DFT results

H-covered Si(001)-2×1, with one Ge atom just under the site, reaction SiH4(g) + H* → SiH3* + H2(g) (exchange with a surface group; the molecule's Si atom gives one of its own H atoms to the leaving group, and takes the surface's) at a surface Si atom, 2.36 nm² cell by r2SCAN+rVV10 => length of the new Si-Si bond in the product 2.33 Å, length of the new Si-H bond in the product 1.49 Å
adsorbate-free Si(001)-(2×1) strained biaxially by +3.0% in the surface plane, reaction SiH2Cl2(g) → SiH2Cl* + Cl* (dissociative adsorption; the two halves go to facing atoms of two dimer rows) at whichever two nearby dimer atoms give the lowest path (bare Si and bare Si), lateral cell area of 2.51 nm² by r2SCAN+rVV10 (remark: a bare dimer is flat rather than buckled in some state; on this stretched face a flat dimer may be lower) => length of the new Si-Si bond in the product 2.34 Å, length of the new Cl-Si bond in the product 2.08 Å